We ran r²SCAN on SrMgSn(001) surface [Pnma] (8.7 Å thick) and found that its electron affinity is 2.1 eV.